Simulation summary

a-InGaZnO4 cooled at a rate of 270 × 10¹² K/s, O atom (neighbours Ga at 1.84 Å (which has 4 O), Ga at 2.00 Å (4 O), In at 2.21 Å (5 O); 2.5 Å from the defect) at an O vacancy (charge +1; the missing O was bonded to 1 In and 2 Ga; nearest metals Ga at 1.5 Å, Ga at 1.7 Å, In at 2.4 Å, In at 3.4 Å and In at 3.7 Å) | LAK on r2SCAN geometries (remark: not checked against measurements; a learned potential made the glass; this form is never the stable one in HSE06) | isotropic ¹⁷O hyperfine coupling: -135 MHz | principal ¹⁷O hyperfine value (smallest in size): -120 MHz | principal ¹⁷O hyperfine value (middle in size): -120 MHz | principal ¹⁷O hyperfine value (largest in size): -166 MHz
non-crystalline Al2O3 layer over a non-crystalline InGaZn4O7 underlayer, O atom (bonded to 1 H at 0.98 Å and 2 Al at 1.82 to 1.91 Å; bonded to the added H; 1.8 Å into the amorphous Al2O3 from the interface) at an O vacancy with added 2 H (charge +4; 1.6 Å into the amorphous Al2O3 from the interface) in a stack | PBEsol ΔSCF on HSE06 geometries (remark: atoms' shifts narrowly missed their lab check; one small model of the interface; includes a wider rearrangement of the stack; atoms move off their sites; the passivant doesn't stay bonded at the defect; includes this model's interface dipole) | core-level O 1s binding-energy shift (relative to the mean line inside the amorphous InGaZn4O7 without the defect): 3.41 eV | initial-state part of the O 1s shift (relative to the mean line inside the amorphous InGaZn4O7 without the defect): 1.84 eV | final-state (screening) part of the O 1s shift (relative to the mean line inside the amorphous InGaZn4O7 without the defect): 1.57 eV